Simulation summary

MACE-MPA-0 (machine-learned potential) predicts that tetragonal ordered Ge0.25Si0.75 (I-42d) has a volume of 21 Å³ per atom. r2SCAN gives 2H-YCuO2 (-1% isotropic strain within the (0001) plane) a volume of 15 Å³ per atom. r2SCAN gives Y2ZrP3 (I4/mmm) (+0.5% biaxial strain in the (001) plane) a volume of 21 Å³ per atom. LDA+U gives monoclinic Ba3ZnCdSb4 (Cm) a volume of 32 Å³ per atom.